At the r²SCAN+rVV10 level, the reaction [C5H7O2]* + HfCp(NMe2)3 → NMe2* + [C5H7O2]Hf(C5H5)(NMe2)2* (HfCp(NMe2)3 = (cyclopentadienyl)tris(dimethylamido)hafnium) at a full inhibitor layer of acetylacetone (enol) (bound by Hacac → C5H7O2* + ½ H2; 2.7 per nm²) on clean Cu(111) surface (supercell area of 1.48 nm²) (remark: an unconfirmed saddle) shows a Bader charge of the reacting Cu atom at the transition state of 0.21 e, a Bader charge of the reacting O atom at the transition state of -1.28 e, a Bader charge of the reacting Hf atom at the transition state of 2.40 e and a Bader charge of the reacting N atom at the transition state of -1.09 e.